Calculated properties

[HISS+SOC] AgBiF4 in I41md, (100) surface, 11.5 Å film: calculated band gap = 4.0 eV
[r2SCAN+rVV10] trigonal TiPdTe4 in P-3m1, No. 164, substitutional Co on the Pd site, 1 out of 4: energy of substitution = 0.2 eV
[HSE06] PbCd3S4 in Pm: calculated widest DOS gap near the Fermi level EF = 1.801 eV, calculated occupied-unoccupied gap = 1.801 eV
[optB86b-vdW] tetragonal silver aluminum diselenide in P-4m2, No. 115, neutral antisite Ag on the Se sublattice, 32-atom supercell (remark: doubtful: the moment doesn't fit the electron count, so bands are partly filled on this k-mesh): total spin magnetic moment of the cell = 0.852 μB, largest on-site spin moment = 0.089 μB
[B1WC] CaBi2ZrO6 in R3, neutral Zr-on-Bi antisite (site 2 of 2), 30-atom cell: calculated widest DOS gap near the Fermi level EF = 1.757 eV, calculated occupied-unoccupied gap = 1.757 eV, total spin magnetic moment of the cell = 1 μB
[r2SCAN+rVV10] tetragonal CaRu2Zn2B in P4/mmm, No. 123, substitutional Au on the Ru site, 1 out of 8: DOS near EF (about ±0.4 eV) = 0.466 states/eV per atom
[PBEsol] cubic Y3ScRh4Te4 in P-43m, No. 215: K0 = 113 GPa
[r2SCAN] cubic Ti2WNi in Fm-3m, No. 225, substitutional Mo on the Ti site, 1 out of 16: DOS near EF (about ±0.4 eV) = 0.650 states/eV per atom
[PBEsol] cubic TaVRuAl in F-43m, No. 216, (110) slab, 8.7 Å thick: E_vac − EF = 4.6 eV
[r2SCAN+D3(BJ)-ATM] rhombohedral ZrSHBr in R3m, No. 160, 2D form, 4-layer (remark: doubtful: the gap is so narrow that the bands may be crossed or inverted): calculated band gap = 0.0 eV
[HSE06] monoclinic InGa7PSb7 in Cm, No. 8, neutral vacant Sb site (site 3 of 7), 32 atoms per supercell, pure elements as reference (remark: doubtful: it includes the strain energy of another functional's geometry): energy of formation = 3.1 eV
[HSE06] rhombohedral Sc3MnS6 in R3, No. 146, substitutional Pb on the Sc site (site 1 of 3), 1 out of 9: DOS near EF (about ±0.4 eV) = 0.150 states/eV per atom, DOS spin polarization near EF = 88.27 %, total spin magnetic moment of the cell = 11 μB, largest on-site spin moment = 4.511 μB
[HSE12] Cd3Al2GaAs3Se3 in Cm: formation energy referenced to the R3m phases of CdAlAsSe and CdGaAsSe = 0.935 meV per atom
[LDA] monoclinic Pb2FeBiO6 in C2/m, No. 12, (010) slab, 5.7 Å thick (remark: not the ground state): largest on-site spin moment = 2.051 μB
[PBEsol] monoclinic Y2PtSi in P21/m, No. 11, (001) slab, 21.9 Å thick: E_surf = 1.3 J/m2
[PET-OMat-S (machine-learned potential)] tetragonal Pd7CuAs2 in I4/mmm, No. 139, substitutional Pb on the As site, 1 out of 6: energy of substitution = 1.0 eV
[HSE06+D3(BJ)] rhombohedral bismuth(III) telluride in R-3m, No. 166: calculated widest DOS gap near the Fermi level EF = 0.717 eV, calculated occupied-unoccupied gap = 0.717 eV [expt.: band gap = 0.15 eV (tellurobismuthite)]
[PBEsol] Cs2VOF5 in I4mm (remark: doubtful): CBM effective mass = 8.26 m_0
[HSE12] tetragonal Sr2SbBr in I41/amd, No. 141, (101) slab, 17.5 Å thick: calculated band gap = 2.0 eV
[SevenNet-l3i5 (machine-learned potential)] rhombohedral Y8FeSb3Se4 in R-3m, No. 166: ΔHf = -1.3 eV atom⁻¹
[SevenNet-0 (machine-learned potential)] trigonal Ag5Cu4 in P-3m1, No. 164: softest optical mode frequency at q = 0 (negative if unstable) = 23.13 cm-1
[r2SCAN] tetragonal ScTiCu4GaAl in P4/mmm, No. 123, substitutional Pb on the Al site, 1 out of 4: energy of substitution = 1.8 eV
[r2SCAN] Ca2HfPt4Ga3 in P-4m2, neutral Hf interstitial, 30-atom cell: DOS near EF (about ±0.4 eV) = 0.473 states/eV per atom
[MACE-MPA-0 (machine-learned potential)] monoclinic CsAgTeS3 in P21/c, No. 14: K0 = 16 GPa
[r2SCAN+SOC] hexagonal HfNiGa in P-62m, No. 189, (10-10) slab, 17.6 Å thick: E_vac − EF = 4.1 eV
[r2SCAN] LaYAuSi3 in Fmmm: DOS near EF (about ±0.4 eV) = 0.328 states/eV per atom
[r2SCAN] orthorhombic SrMg2Au in Cmcm, No. 63, substitutional K on the Sr site, 1 out of 8: lattice parameter a = 4.427 angstrom, unit-cell edge length b = 11.44 angstrom, unit-cell edge length c = 8.359 angstrom, ⟨d⟩ from the doped site to its 13 NNs = 3.601 angstrom, per-atom volume change ΔV/V0 = 0.809 %
[PBEsol] monoclinic Ag4HgGe2S7 in Cc, No. 9, substitutional Ca on the Ag site (site 4 of 4), 1 out of 8: energy of substitution = -2.7 eV
[r2SCAN] copper diselenide, (10-10) surface slab, ~10 Å thick: DOS near EF (about ±0.2 eV) = 0.531 states/eV per atom
[r2SCAN+D3(BJ)-ATM] hexagonal Mg3YZn3 in P63/m, No. 176, (0001) slab, 6.8 Å thick: calculated band gap = 0.0 eV
[PBEsol] tetragonal CoCuP in P4/nmm, No. 129: volume = 11 Å³/atom
[r2SCAN] orthorhombic Ti3Cu4Al in Pmm2, No. 25, substitutional Zn on the Al site, 1 out of 4: DOS near EF (about ±0.4 eV) = 0.664 states/eV per atom